Relaxed structures from a DFT study of Ruddlesden-Popper Sr5Ti4O13 with 1 Sn for Ti in 2 formula units; stress-free

They can include metastable forms, forms that only their symmetry keeps from distorting, and reference structures, such as a clean host or a free molecule. Many lattices were held, and may come from another functional. Learned potentials proposed many of the starting structures, and made any amorphous part.

A crystal, started in the Ruddlesden–Popper n = 4 structure (26 O, 1 Sn, 10 Sr and 7 Ti atoms), loosely relaxed in PBEsol with the lattice free:
44
Lattice="3.9013 3.9038 -0.0022 3.8999 -3.9024 0.0025 -1.9514 -1.9409 -18.0359" pbc="T T T"
O 2.008 -1.917 -18.015
O 5.826 -1.929 -18.023
Sr -0.017 -0.012 -18.023
Sr 3.883 -0.017 -18.022
O 1.818 -3.879 -16.079
Ti 1.921 -1.978 -16.096
O 0.013 -1.779 -16.11
O 2.113 0.028 -16.067
Ti 1.928 1.921 -16.058
O 3.918 -2.072 -16.034
Sr -0.015 -0.017 -14.165
Sr 3.892 -0.02 -14.162
O 1.93 -1.931 -14.128
O 2.001 1.988 -14.133
O 1.977 -3.886 -12.175
O 0.006 -1.958 -12.156
Ti 1.942 -1.96 -12.166
O 3.911 -1.913 -12.213
O 1.939 0.02 -12.196
Ti 1.947 1.942 -12.15
Sr 3.901 -3.893 -10.428
Sr 3.898 -0.006 -10.417
O 1.985 -1.916 -10.218
O 5.836 -1.941 -10.213
O 3.878 -3.908 -7.986
O 3.938 0.009 -7.903
Sr 1.951 -1.942 -7.773
Sr 5.851 -1.925 -7.768
Ti 3.903 0.008 -5.955
O 3.594 -1.889 -5.887
Sn 0.004 0.006 -5.915
O 2.011 0.317 -5.918
O 4.217 1.902 -5.877
O 5.8 -0.306 -5.843
O 0.056 0.018 -3.865
O 3.872 0.007 -3.883
Sr 1.943 -1.958 -3.832
Sr 1.948 1.938 -3.832
Ti 3.881 -0.031 -1.976
O 5.866 0.17 -1.963
O 4.071 -1.938 -1.919
O 1.965 -0.145 -1.884
Ti -0.024 -0.027 -1.91
O 3.758 1.966 -1.93

A crystal, started in the Ruddlesden–Popper n = 4 structure (26 O, 1 Sn, 10 Sr and 7 Ti atoms), relaxed in PBEsol with the lattice free:
44
Lattice="3.898 3.8981 0.0002 3.8982 -3.8983 0.0019 -1.9537 -1.9451 -18.0308" pbc="T T T"
O 1.955 -5.79 -18.024
O 2.312 -3.914 -15.999
O -0.072 -2.289 -16.003
Sn 1.932 -1.909 -16.022
Ti 5.83 -1.91 -16
O 3.937 -1.529 -16.043
O 1.551 0.095 -16.046
Sr 3.89 -3.863 -13.994
O 1.951 -1.886 -13.977
O 5.81 -1.928 -14.027
Sr 3.888 0.032 -13.996
O 1.897 -3.86 -12.065
O -0.017 -1.875 -12.064
Ti 1.938 -1.915 -12.005
O 3.883 -1.948 -12.033
Ti 5.835 -1.916 -12.025
O 1.97 0.04 -12.033
Sr 3.881 -3.866 -10.275
Sr 3.889 0.039 -10.284
O 1.918 -1.925 -10.078
O 5.844 -1.894 -10.084
O 3.903 -3.85 -7.82
O 3.872 0.018 -7.829
Sr 1.934 -1.904 -7.61
Sr 5.824 -1.912 -7.616
Ti 3.875 -3.853 -5.868
Ti 3.876 0.046 -5.898
O 5.832 0.056 -5.867
O 3.865 1.981 -5.868
O 3.905 -1.911 -5.835
O 1.939 0.015 -5.836
O 3.871 -3.888 -3.909
Sr 1.922 -1.898 -3.879
Sr 5.82 -1.899 -3.879
O 3.909 0.051 -3.904
O 3.747 -1.92 -1.988
Ti 3.869 0.057 -1.986
O 1.939 0.174 -1.988
Ti 3.866 -3.844 -1.931
O 5.84 -0.112 -1.947
O 4.033 1.981 -1.947
Sr 1.929 -1.901 -0.041
Sr 5.823 -1.908 -0.04
O 3.868 0.006 -0.034

A crystal, started in the Ruddlesden–Popper n = 4 structure (SnSr10Ti7O26), relaxed in r2SCAN+rVV10 with the lattice free:
{"group": "C2", "cell": {"a": 5.52, "b": 36.127, "c": 5.52, "beta": 90.0}, "sites": [["O", "2a", 0, 0.2861, 0], ["O", "2a", 0, 0.3948, 0], ["O", "2a", 0, 0.5022, 0], ["O", "2a", 0, 0.6151, 0], ["O", "2a", 0, 0.7232, 0], ["O", "2b", 0, 0.0032, 0.5], ["O", "2b", 0, 0.1138, 0.5], ["O", "2b", 0, 0.223, 0.5], ["O", "2b", 0, 0.7862, 0.5], ["O", "2b", 0, 0.8947, 0.5], ["O", "4c", 0.1986, 0.0585, 0.7884], ["O", "4c", 0.2116, 0.5586, 0.6986], ["O", "4c", 0.2372, 0.9486, 0.2375], ["O", "4c", 0.2375, 0.4486, 0.2628], ["O", "4c", 0.2461, 0.1686, 0.2464], ["O", "4c", 0.2464, 0.6686, 0.2539], ["O", "4c", 0.2482, 0.3409, 0.7488], ["O", "4c", 0.2488, 0.8409, 0.7518], ["Sn", "2a", 0, 0.5586, 0], ["Sr", "2a", 0, 0.0019, 0], ["Sr", "2a", 0, 0.1146, 0], ["Sr", "2a", 0, 0.2178, 0], ["Sr", "2a", 0, 0.7918, 0], ["Sr", "2a", 0, 0.8955, 0], ["Sr", "2b", 0, 0.2916, 0.5], ["Sr", "2b", 0, 0.3955, 0.5], ["Sr", "2b", 0, 0.5019, 0.5], ["Sr", "2b", 0, 0.6146, 0.5], ["Sr", "2b", 0, 0.718, 0.5], ["Ti", "2a", 0, 0.3397, 0], ["Ti", "2a", 0, 0.4481, 0], ["Ti", "2a", 0, 0.6697, 0], ["Ti", "2b", 0, 0.059, 0.5], ["Ti", "2b", 0, 0.1691, 0.5], ["Ti", "2b", 0, 0.8404, 0.5], ["Ti", "2b", 0, 0.9494, 0.5]]}

A crystal, started in the Ruddlesden–Popper n = 4 structure (SnSr10Ti7O26), relaxed in LDA with the lattice free:
{"group": "C2", "cell": {"a": 5.458, "b": 35.75, "c": 5.459, "beta": 90.0}, "sites": [["O", "2a", 0, 0.0027, 0], ["O", "2a", 0, 0.1114, 0], ["O", "2a", 0, 0.22, 0], ["O", "2a", 0, 0.7825, 0], ["O", "2a", 0, 0.8919, 0], ["O", "2b", 0, 0.2823, 0.5], ["O", "2b", 0, 0.3905, 0.5], ["O", "2b", 0, 0.5039, 0.5], ["O", "2b", 0, 0.6113, 0.5], ["O", "2b", 0, 0.7202, 0.5], ["O", "4c", 0.1921, 0.9473, 0.7063], ["O", "4c", 0.2062, 0.4473, 0.8079], ["O", "4c", 0.2284, 0.0576, 0.2713], ["O", "4c", 0.2287, 0.5576, 0.2284], ["O", "4c", 0.2447, 0.8371, 0.2551], ["O", "4c", 0.2449, 0.3371, 0.2447], ["O", "4c", 0.2463, 0.6652, 0.7531], ["O", "4c", 0.2469, 0.1652, 0.7463], ["Sn", "2b", 0, 0.4473, 0.5], ["Sr", "2a", 0, 0.2879, 0], ["Sr", "2a", 0, 0.3909, 0], ["Sr", "2a", 0, 0.5042, 0], ["Sr", "2a", 0, 0.6108, 0], ["Sr", "2a", 0, 0.7143, 0], ["Sr", "2b", 0, 0.0042, 0.5], ["Sr", "2b", 0, 0.1107, 0.5], ["Sr", "2b", 0, 0.2141, 0.5], ["Sr", "2b", 0, 0.7881, 0.5], ["Sr", "2b", 0, 0.8909, 0.5], ["Ti", "2a", 0, 0.0567, 0], ["Ti", "2a", 0, 0.1658, 0], ["Ti", "2a", 0, 0.8366, 0], ["Ti", "2a", 0, 0.9468, 0], ["Ti", "2b", 0, 0.3359, 0.5], ["Ti", "2b", 0, 0.558, 0.5], ["Ti", "2b", 0, 0.6665, 0.5]]}
